First-principles data

r2SCAN with semicore states run on amorphous gallium zinc oxide with an atomic Ga:Zn ratio of 1:2, O atom (bonded to 1 Ga and 3 Zn at 1.92 to 2.13 Å), defect-free, quenched sample 5 (remark: such values missed their lab check; a learned potential made the glass) finished: quadrupole coupling C_Q of ¹⁷O = 3.02 MHz
HSE06 on r2SCAN geometries run on amorphous indium gallium oxide with an atomic In:Ga ratio of 1:2, O atom (bonded to 4 Ga; 3.60 Å from the defect) at interstitial H (charge +1; as a hydroxyl; nearest metals Ga at 2.3 Å, Ga at 2.7 Å, In at 2.7 Å, Ga at 2.8 Å and Ga at 2.9 Å) (remark: such values missed their lab check; a learned potential made the glass; includes a lasting rearrangement of the glass) finished: quadrupole coupling C_Q of ¹⁷O = -3.59 MHz
DFT (r2SCAN) run on amorphous 1:3:6 indium-gallium-zinc oxide, O atom (bonded to 1 Ga and 3 Zn; 2.96 Å from the defect) at interstitial H (charge -1; as H on metal; nearest metals Zn at 1.6 Å, Zn at 1.7 Å, Zn at 2.8 Å, Zn at 2.8 Å and Ga at 2.9 Å) (remark: such values missed their lab check; a learned potential made the glass; usually not the lowest form at this charge; includes a lasting rearrangement of the glass) finished: quadrupole coupling C_Q of ¹⁷O = -1.77 MHz, field-gradient asymmetry η = 0.66
r2SCAN with semicore states run on amorphous In-Zn oxide (In:Zn = 1:2), O atom (bonded to 3 In and 1 Zn at 2.13 to 2.33 Å), defect-free, quenched sample 7 (remark: such values missed their lab check; a learned potential made the glass) finished: quadrupole coupling C_Q of ¹⁷O = -2.92 MHz
DFT (r2SCAN) run on amorphous 2:3:1 indium-gallium-zinc oxide, O atom (bonded to 1 In and 2 Ga; 3.50 Å from the defect) at an O vacancy holding one H (charge +1; as H on metal; the missing O was bonded to 2 Ga and 1 Zn; nearest metals Ga at 1.7 Å, Ga at 1.7 Å, Zn at 2.6 Å, Ga at 3.5 Å and Zn at 3.5 Å) (remark: such values missed their lab check; a learned potential made the glass; includes a lasting rearrangement of the glass) finished: quadrupole coupling C_Q of ¹⁷O = -3.71 MHz, field-gradient asymmetry η = 0.79
HSE06 on r2SCAN geometries run on amorphous indium gallium oxide with an atomic In:Ga ratio of 1:5, O atom (bonded to 3 Ga; 2.48 Å from the defect) at interstitial H (charge -1; as H on metal; nearest metals Ga at 1.6 Å, Ga at 1.9 Å, Ga at 2.6 Å, Ga at 2.9 Å and Ga at 3.0 Å) (remark: such values missed their lab check; a learned potential made the glass; usually not the lowest form at this charge) finished: quadrupole coupling C_Q of ¹⁷O = 6.04 MHz
HSE06 on r2SCAN geometries run on low-density amorphous structure of InGaZnO4 at 5.53 grams per cubic centimetre, O atom (bonded to 3 In and 1 Zn; 2.69 Å from the defect) at an O vacancy holding two H (charge 0; as two H on metals; the missing O was bonded to 3 In and 1 Ga; nearest metals Ga at 1.9 Å, In at 2.3 Å, In at 2.4 Å, In at 2.8 Å and Zn at 3.3 Å) (remark: such values missed their lab check; a learned potential made the glass; includes a lasting rearrangement of the glass) finished: quadrupole coupling C_Q of ¹⁷O = 3.51 MHz
DFT (r2SCAN) run on amorphous 1:4:1 indium-gallium-zinc oxide, O atom (bonded to 1 In, 1 Ga and 1 Zn; 3.23 Å from the defect) at interstitial H (charge -1; as H on metal; nearest metals Ga at 1.6 Å, Ga at 1.6 Å, Ga at 2.5 Å, Ga at 3.1 Å and Ga at 3.3 Å) (remark: such values missed their lab check; a learned potential made the glass; usually not the lowest form at this charge; includes a lasting rearrangement of the glass; the sign means little, as η is near 1) finished: quadrupole coupling C_Q of ¹⁷O = 4.08 MHz, field-gradient asymmetry η = 0.93
DFT (r2SCAN) run on amorphous gallium zinc oxide with an atomic Ga:Zn ratio of 1:1, O atom (neighbours Ga at 1.86 Å (which has 3 O), Ga at 1.89 Å (4 O), Zn at 1.99 Å (4 O); H at 2.16 Å; 2.16 Å from the defect) at an O vacancy with one H 3.9 Å away (charge -1; as H on metal; the missing O was bonded to 3 Ga; the metals nearest to the vacant site are Ga at 1.3 Å, Ga at 1.5 Å, Zn at 1.8 Å, Zn at 3.2 Å and Zn at 3.3 Å) (remark: such values missed their lab check; a learned potential made the glass; metals trap two of the electrons) finished: quadrupole coupling C_Q of ¹⁷O = 6.35 MHz, field-gradient asymmetry η = 0.11
LAK on r2SCAN geometries run on amorphous In-Ga-Zn oxide (In:Ga:Zn = 1:1:4), O atom (bonded to 2 In and 2 Zn; 3.45 Å from the defect) at an O vacancy (charge +2; the missing O was bonded to 2 In and 2 Zn; nearest metals Zn at 2.2 Å, Zn at 2.2 Å, Ga at 2.7 Å, In at 2.8 Å and In at 2.9 Å) (remark: such values missed their lab check; a learned potential made the glass) finished: quadrupole coupling C_Q of ¹⁷O = -2.64 MHz
DFT (r2SCAN) run on amorphous 5:1:3 indium-gallium-zinc oxide, O atom (bonded to 2 Ga and 1 Zn; 3.70 Å from the defect) at interstitial H (charge -1; as a hydroxyl; nearest metals Zn at 2.6 Å, In at 2.6 Å, Ga at 2.6 Å, Zn at 2.6 Å and Ga at 2.7 Å) (remark: such values missed their lab check; a learned potential made the glass; it may ionize in a larger cell; metals trap two of the electrons, and in HSE06 such forms are almost never as stable as charge +1; includes a lasting rearrangement of the glass) finished: quadrupole coupling C_Q of ¹⁷O = 3.32 MHz, field-gradient asymmetry η = 0.61
HSE06 on r2SCAN geometries run on amorphous indium zinc oxide with an atomic In:Zn ratio of 5:1, O atom (bonded to 3 In; 2.90 Å from the defect) at interstitial H (charge -1; as H on metal; nearest metals In at 1.9 Å, In at 1.9 Å, In at 3.2 Å, In at 3.2 Å and In at 3.5 Å) (remark: such values missed their lab check; a learned potential made the glass; usually not the lowest form at this charge; includes a lasting rearrangement of the glass) finished: quadrupole coupling C_Q of ¹⁷O = 3.15 MHz
LAK on r2SCAN geometries run on amorphous Ga-Zn oxide (Ga:Zn = 5:1), O atom (bonded to 3 Ga; 3.27 Å from the defect) at an O vacancy holding one H (charge +1; as H on metal; the missing O was bonded to 3 Ga; nearest metals Ga at 1.6 Å, Ga at 1.9 Å, Ga at 3.0 Å, Ga at 3.2 Å and Ga at 3.6 Å) (remark: such values missed their lab check; a learned potential made the glass; includes a lasting rearrangement of the glass) finished: quadrupole coupling C_Q of ¹⁷O = 5.02 MHz
r2SCAN with semicore states run on amorphous indium gallium oxide with an atomic In:Ga ratio of 2:1, O atom (bonded to 3 In and 1 Ga at 2.04 to 2.35 Å), defect-free, quenched sample 4 (remark: such values missed their lab check; a learned potential made the glass) finished: quadrupole coupling C_Q of ¹⁷O = -1.72 MHz
HSE06 on r2SCAN geometries run on amorphous Ga-Zn oxide (Ga:Zn = 2:1), O atom (bonded to 2 Ga and 2 Zn; 2.84 Å from the defect) at interstitial H (charge -1; as a hydroxyl; nearest metals Zn at 2.3 Å, Ga at 2.4 Å, Ga at 2.5 Å, Ga at 2.7 Å and Ga at 2.8 Å) (remark: such values missed their lab check; a learned potential made the glass; metals trap two of the electrons; includes a lasting rearrangement of the glass) finished: quadrupole coupling C_Q of ¹⁷O = 2.53 MHz
LAK on r2SCAN geometries run on amorphous 5:1:6 indium-gallium-zinc oxide, O atom (bonded to 2 In and 1 Ga at 1.82 to 2.16 Å), defect-free, quenched sample 7 (remark: such values missed their lab check; a learned potential made the glass) finished: quadrupole coupling C_Q of ¹⁷O = 5.21 MHz
HSE06 on r2SCAN geometries run on amorphous indium zinc oxide with an atomic In:Zn ratio of 2:1, O atom (bonded to 3 In and 1 Zn; 3.03 Å from the defect) at interstitial H (charge +1; as a hydroxyl; nearest metals In at 2.7 Å, In at 2.8 Å, Zn at 2.8 Å, In at 2.9 Å and In at 3.1 Å) (remark: such values missed their lab check; a learned potential made the glass; the sign means little, as η is near 1) finished: quadrupole coupling C_Q of ¹⁷O = -2.76 MHz
LAK on r2SCAN geometries run on amorphous In-Ga oxide (In:Ga = 3:1), O atom (bonded to 4 In; to 3 In without the defect; 3.26 Å from the defect) at an O vacancy with one H 3.6 Å away (charge -1; as H on metal; the missing O was bonded to 3 In and 1 Ga; the metals nearest to the vacant site are Ga at 1.3 Å, In at 1.7 Å, In at 2.6 Å, In at 2.6 Å and In at 3.7 Å) (remark: such values missed their lab check; a learned potential made the glass; metals trap two of the electrons, and in HSE06 such forms are almost never as stable as charge +1) finished: quadrupole coupling C_Q of ¹⁷O = -2.75 MHz
LAK on r2SCAN geometries run on amorphous In-Zn oxide (In:Zn = 1:1), O atom (bonded to 1 In and 3 Zn; 3.26 Å from the defect) at interstitial H (charge -1; as a hydroxyl; nearest metals Zn at 2.3 Å, Zn at 2.5 Å, In at 2.8 Å, Zn at 3.3 Å and In at 3.3 Å) (remark: such values missed their lab check; a learned potential made the glass; it may ionize in a larger cell; metals trap two of the electrons, and in HSE06 such forms are almost never as stable as charge +1; the sign means little, as η is near 1) finished: quadrupole coupling C_Q of ¹⁷O = -1.74 MHz
LAK on r2SCAN geometries run on amorphous indium zinc oxide with an atomic In:Zn ratio of 1:5, O atom (bonded to 1 In and 3 Zn at 2.00 to 2.24 Å), defect-free, quenched sample 5 (remark: such values missed their lab check; a learned potential made the glass) finished: quadrupole coupling C_Q of ¹⁷O = -3.74 MHz
LAK on r2SCAN geometries run on amorphous indium zinc oxide with an atomic In:Zn ratio of 1:3, O atom (bonded to 3 In and 1 Zn; to 3 In without the defect; 3.08 Å from the defect) at an O vacancy holding two H (charge +2; as one H on metal and a hydroxyl; the missing O was bonded to 3 In and 1 Zn; nearest metals Zn at 1.7 Å, In at 2.0 Å, In at 2.6 Å, In at 3.0 Å and In at 3.6 Å) (remark: such values missed their lab check; a learned potential made the glass) finished: quadrupole coupling C_Q of ¹⁷O = 3.18 MHz
HSE06 on r2SCAN geometries run on amorphous 4:1:1 indium-gallium-zinc oxide, O atom (bonded to 3 In and 1 Zn; 3.12 Å from the defect) at an O vacancy (charge +2; the missing O was bonded to 3 In and 2 Zn; nearest metals In at 2.3 Å, Zn at 2.5 Å, In at 2.5 Å, Zn at 2.5 Å and In at 2.6 Å) (remark: such values missed their lab check; a learned potential made the glass; includes a lasting rearrangement of the glass) finished: quadrupole coupling C_Q of ¹⁷O = 2.07 MHz
LAK on r2SCAN geometries run on amorphous 3:2:1 indium-gallium-zinc oxide, O atom (bonded to 1 In and 2 Ga; 2.71 Å from the defect) at an O vacancy (charge +2; the missing O was bonded to 1 In, 1 Ga and 1 Zn; nearest metals Ga at 2.1 Å, Zn at 2.1 Å, In at 2.2 Å, Ga at 3.1 Å and Ga at 3.3 Å) (remark: such values missed their lab check; a learned potential made the glass) finished: quadrupole coupling C_Q of ¹⁷O = 5.94 MHz
DFT (r2SCAN) run on amorphous indium gallium oxide with an atomic In:Ga ratio of 1:1, O atom (bonded to 2 In and 1 Ga; 2.83 Å from the defect) at an O vacancy holding two H (charge +2; as one H on metal and a hydroxyl; the missing O was bonded to 3 In and 1 Ga; nearest metals In at 2.0 Å, In at 2.2 Å, Ga at 2.4 Å, In at 2.8 Å and In at 3.8 Å) (remark: such values missed their lab check; a learned potential made the glass) finished: quadrupole coupling C_Q of ¹⁷O = 5.25 MHz, field-gradient asymmetry η = 0.51
r2SCAN with semicore states run on amorphous 1:2:1 indium-gallium-zinc oxide, O atom (bonded to 1 In, 1 Ga and 1 Zn at 1.84 to 2.04 Å), defect-free, quenched sample 8 (remark: such values missed their lab check; a learned potential made the glass) finished: quadrupole coupling C_Q of ¹⁷O = 5.59 MHz
HSE06 on r2SCAN geometries run on amorphous gallium zinc oxide with an atomic Ga:Zn ratio of 1:5, O atom (bonded to 4 Zn; 3.74 Å from the defect) at interstitial H (charge +1; as a hydroxyl; nearest metals Zn at 2.3 Å, Zn at 2.5 Å, Zn at 2.5 Å, Zn at 2.6 Å and Zn at 2.7 Å) (remark: such values missed their lab check; a learned potential made the glass) finished: quadrupole coupling C_Q of ¹⁷O = 1.64 MHz
r2SCAN with semicore states run on amorphous In-Ga-Zn oxide (In:Ga:Zn = 3:1:1), O atom (bonded to 2 In and 1 Ga at 1.93 to 2.19 Å), defect-free, quenched sample 7 (remark: such values missed their lab check; a learned potential made the glass) finished: quadrupole coupling C_Q of ¹⁷O = 4.38 MHz
DFT (r2SCAN) run on amorphous 2:1:2 indium-gallium-zinc oxide, O atom (bonded to 1 Ga and 2 Zn; to 1 Ga and 3 Zn without the defect; 3.25 Å from the defect) at an O vacancy (charge +2; the missing O was bonded to 1 In, 1 Ga and 1 Zn; nearest metals Ga at 1.9 Å, Zn at 2.0 Å, In at 2.6 Å, Ga at 3.3 Å and Ga at 3.3 Å) (remark: such values missed their lab check; a learned potential made the glass; includes a lasting rearrangement of the glass) finished: quadrupole coupling C_Q of ¹⁷O = -4.17 MHz, field-gradient asymmetry η = 0.76